Computed values

According to ωB97X-D3(BJ), an intermediate of the gas-phase oxidative addition IrCp(CO) + SiH2Cl2 → IrH(SiHCl2)Cp(CO) (triplet, with both the old and the new bonds, off the path) has a d(Si–H) for the bond broken by the reaction of 1.62 angstrom, a bond order (Mayer) of the Si–H bond broken on going from reactants to products of 0.66, a distance between the Ir and Si atoms that become bonded in the reaction of 2.36 angstrom, an Ir-Si MBO (bond formed on reaction) of 0.68, a distance between the Ir and H atoms that become bonded in the reaction of 2.03 angstrom and an Ir-H MBO (bond formed on reaction) of 0.20.
At the B3LYP-D4/C-PCM level, the first transition state in the aqueous cleavage of the Si-H bond of Si(OSiH3)3-H (a cluster model of silicon's native oxide) by OH⁻ with N(CH3)4⁺ (3 further explicit waters, etchant at 1 mol/L, its parts already together, associative path; at this point: Si-O forms) shows a silicon–hydrogen separation along the bond to the leaving group of 1.461 angstrom, a magnitude of the imaginary vibrational frequency of 90 cm^-1, a Si-O distance (forming bond) of 2.604 angstrom and an attack angle relative to the bond to the leaving group of 74 °.
At the B3LYP-D4/C-PCM level, the second intermediate in the aqueous cleavage of the Si-H bond of Si(OH)F2-H by HF2⁻ (3 further explicit waters, etchant at 1 mol/L, associative path; at this point: adduct) shows a silicon–hydrogen separation along the bond to the leaving group of 1.503 angstrom.
According to ωB97X-D3(BJ), gaseous SiH2(OEt)2 (name: diethoxysilane) has a center-to-ligand Si-H separation of 1.483 angstrom, a center-to-ligand Si-O separation of 1.641 angstrom, a ∠H–Si–H of 114 °, a min ∠H-Si-O of 105 °, a max. bond angle H-Si-O of 110 ° and a ∠O–Si–O of 113 °.
At the B3LYP-D4/C-PCM level, the intermediate in the aqueous cleavage of the Si-H bond of Si(OSiH3)3-H (a cluster model of silicon's native oxide) by H3PO4 (3 further explicit waters, etchant at 1 mol/L, associative path; at this point: adduct) shows a silicon–hydrogen separation along the bond to the leaving group of 1.475 angstrom.
At the ωB97X-D3(BJ) level, gaseous SiH(NsBu2) (name: (di-sec-butylamido)hydridosilicon) shows a center-to-ligand Si-H separation of 1.528 angstrom, a distance between Si and N of 1.706 angstrom and a hydrogen–silicon–nitrogen angle of 97 °.
According to ωB97X-D3(BJ), gaseous SiHFI⁻ (singlet, anion of: fluoroiodosilyl radical) has a distance between Si and H of 1.539 angstrom, a distance between Si and F of 1.673 angstrom, a distance between Si and I of 2.648 angstrom, a fluorine–silicon–hydrogen angle of 96 °, a fluorine–silicon–iodine angle of 98 ° and a hydrogen–silicon–iodine angle of 90 °.
At the B3LYP-D4/C-PCM level, the first transition state in the aqueous cleavage of the Si-H bond of Si(OSiH3)3-H (a cluster model of silicon's native oxide) by water (helped by H3PO4) (3 further explicit waters, etchant at 1 mol/L, associative path; at this point: Si-O forms) shows a silicon–hydrogen separation along the bond to the leaving group of 1.460 angstrom, a magnitude of the imaginary vibrational frequency of 67 cm^-1, a Si-O distance (forming bond) of 2.240 angstrom and an attack angle relative to the bond to the leaving group of 78 °.